Within r²SCAN, Ca3In2 (space group P4/mbm) is found to have a theoretical energy gap of 0.00 eV. InGaAs2 (space group P3m1) (cell parameters taken from InGaP2) was studied in HSE, where its theoretical energy gap equals 0.86 eV. In the lab, Ga0.5In0.5As (alloy) shows a band gap of 0.8 eV (polycrystal, 100 K, direct, n = 5e16 to 2.5e18 cm-3, photoconductivity). Li2Ag2SeTe (space group P4mm) was studied in PBE+D3, where its bulk modulus B equals 37 GPa. A freestanding sheet of FeBr2 (in-plane εxx = εyy = +1%) was studied in HSE, where its maximum site-projected spin moment equals 3.622 μ_B. Within vdW-DF-cx, GaAlSb2 (space group P-4m2) is found to have a theoretical direct gap Eg,dir of 0.525 eV. T2-Mo5B2Si (at p = 10 GPa) was studied in DFT-LDA, where its near-Fermi-level density of states (DOS, window half-width ≈ 0.4 eV) equals 0.607 states/eV per atom. MoFeB2 (space group I41md) was studied in SevenNet-0 (machine-learned potential), where its E_f equals -0.48 eV/atom. Within GGA-PBE, AlInN2 (space group R-3m) is found to have a theoretical energy gap of 1.68 eV. As measured, Al0.5In0.5N (alloy, wurtzite, P63mc) has an optical gap of 2.56 eV (film, sputtered on sapphire, degenerate n-type 10^20-10^21 cm-3, Burstein-Moss shifted). YNi4Al (space group P-6m2) was studied in GGA-PBE, where its E_f equals -0.47 eV/atom. Ga4As3 (space group R-3m) was studied in PET-OMat-S (machine-learned potential), where its Voigt–Reuss–Hill shear modulus equals 5.96 GPa, its Young's modulus (Voigt–Reuss–Hill average) equals 17.24 GPa, its C11 equals 62.53 GPa, its C12 equals 47.60 GPa, its C13 equals 48.57 GPa and its C33 equals 62.19 GPa. YSc2GaN4 (space group Cm) was studied in PET-OMat-S+D3(BJ) (machine-learned potential), where its Voigt–Reuss–Hill shear modulus equals 101.0 GPa and its Young's modulus (Voigt–Reuss–Hill average) equals 254.3 GPa. Within GGA-PBEsol, SrTiO3 (space group P4mm) (at 3 GPa) is found to have an a of 3.876 Å, a cell parameter along the c axis of 3.875 Å, a mass density of 5.235 g/cm³, a nearest-neighbor distance averaged over all atoms of 2.090 Å, a maximum distance from Ti to its first-shell neighbors of 1.952 Å and a volumetric strain of -1.694 %. In the lab, SrTiO3 (Pm-3m) at ambient pressure shows a density of 5.13 g/cm³ (synthetic). Within PET-OMAD-S (machine-learned potential), Hf3Al3C5 (space group P63/mmc) (-1% equibiaxial strain in (0001)) is found to have a volume per atom of 11.6 Å³ per atom. 1T-SnSe2 (space group P-3m1) (+1.5% uniaxial strain along [1-100]) was studied in MACE-MPA-0+D3(BJ) (machine-learned potential) (remark: without LO-TO splitting), where its highest optical phonon frequency at Γ equals 210 cm⁻¹. Within GGA-PBEsol, a freestanding sheet of GeSb2Te4 is found to have a lowest zone-center optical phonon frequency (negative if imaginary) of 35.29 cm⁻¹. MnZrO3 (space group R-3) (cell parameters taken from MnTiO3) was studied in rev-vdW-DF2+U, where its net spin moment equals 0.00 μ_B/atom.